Calculated properties

Q: What does r²SCAN+rVV10 give for Tl3Bi2ScSe6 (No. 12)?
A: The Vzz(Bi) is -2.63 ×10²¹ V/m², the bismuth electric field gradient (EFG) asymmetry parameter is 0.24, the Bi NQCC (absolute value) is 26.8 MHz, the highest pure quadrupole resonance frequency of bismuth is 4.45 MHz, the Vzz(Sc) is 0.33 ×10²¹ V/m² and the scandium electric field gradient (EFG) asymmetry parameter is 0.76.

Task: estimate the DFT (r2SCAN) result for delta-SrSiO3.
Answer: mean Sr Bader volume 17.4 Å³, mean Si Bader volume 2.8 Å³ and mean O Bader volume 16.9 Å³

Q: What does DFT (r2SCAN) give for Pd5PtZn4 (P4/mmm)?
A: The Pd 4d contribution to N(EF) in states per eV per Pd atom is 0.17, the Pt 5d contribution to N(EF) in states per eV per Pt atom is 0.79 and the Zn 3d contribution to N(EF) in states per eV per Zn atom is 0.007.

Task: estimate the r²SCAN+U+rVV10 result for K2WOCl5 (No. 107).
Answer: mean K Bader volume 21.5 Å³, mean W Bader volume 11.5 Å³, mean O Bader volume 19.8 Å³ and mean Cl Bader volume 29.6 Å³